Calculations on W3MoS6Te2 (space group Pm) with PET-OMAD-S+D3(BJ) (machine-learned potential) yield a V/N of 18.3 Å³ per atom. Calculations on orthorhombic Fe7Co5Ni2 (space group Cmmm, no. 65) (+6.75% shear strain between [100] and [001]) with PET-OMat-S (machine-learned potential) yield an E(ε) − E(0) of 18.53 meV atom⁻¹ and a shearing stress of 7.737 GPa. With GGA-PBE, we obtain for In2AsSb (space group P-4m2) (at 4.5 GPa) (remark: without LO-TO splitting) a highest optical phonon frequency at Γ of 214 cm^-1. With PET-OMat-S (machine-learned potential), we obtain for BAl3As4 (space group Amm2) (Pm order) a configurational energy (Amm2 ordering taken as zero) of 0.000 meV atom⁻¹. Calculations on orthorhombic ordered W0.5Mo0.5 (space group Cmmm, no. 65) (-2.4% biaxial strain in the (001) plane) with MACE-MPA-0 (machine-learned potential) yield a V/N of 15.5 Å³ per atom. Calculations on cubic PtAu4 (space group Im-3m, no. 229) (on the lattice of PtHg4) with GGA-PBEsol yield an orientationally averaged unscreened plasma frequency of 4.572 eV and an orientationally averaged ρλ figure of merit of 15.80 10⁻¹⁶ Ω m². With MACE-MPA-0 (machine-learned potential), we obtain for Sr2HfZrO6 (space group Pmm2) (remark: without LO-TO splitting) a highest optical phonon frequency at Γ of 780 cm^-1. With rigid-ion Morse (force field), we obtain for ZrTi3O8 (space group P2/m) (-1.5% biaxial strain in the (100) plane) a V/N of 10.9 Å³ per atom. With MACE-MPA-0 (machine-learned potential), we obtain for Ag2CuSn (space group P3m1) an incompressibility of 67 GPa. Calculations on rhombohedral ordered In0.4Ga0.6P (space group R3m, no. 160) (at 4 GPa) with PET-OMAD-S (machine-learned potential) yield a V/N of 21.1 Å³ per atom. Calculations on monoclinic MgCdZn2Te4 (space group Pm, no. 6) with GGA-PBE yield a minimum first-shell distance around Zn of 2.676 Å and a maximum first-shell bond length around zinc of 2.707 Å. With MACE-MPA-0 (machine-learned potential), we obtain for La2GaAlO6 (space group R-3) a G_VRH of 91.66 GPa, a Young's modulus (Voigt–Reuss–Hill average) of 235.1 GPa, an elastic modulus C11 of 312.4 GPa, an elastic modulus C12 of 132.0 GPa, an elastic modulus C13 of 100.4 GPa and an elastic modulus C33 of 332.0 GPa. Measurements on unstrained ZnF2 (P42/mnm) find a band gap of 7.0 eV. With GW (G0W0@PBE), we obtain for rutile ZnF2 (space group P42/mnm) (+1.5% uniaxial strain along [001]) a calculated Eg^dir of 6.923 eV. With PET-OMAD-S (machine-learned potential), we obtain for monoclinic ZrSn3S6Te2 (space group Cm, no. 8) a V/N of 25.5 Å³ per atom. With PBE+U, we obtain for V2TlO4 (space group Pnma) a largest on-site spin moment of 1.890 Bohr magnetons. Calculations on hexagonal LiBa6Sc (space group P-6m2, no. 187) with PET-MAD-S 1.6 (machine-learned potential) yield a V/N of 50.4 Å³ per atom.